Simulation summary

* FeCoP (space group Pnma): HSE06 computed band gap 0.00 eV
* Ni6IrPt (space group P4/mmm): r2SCAN mean interband ε2 from 800 to 2500 nm 44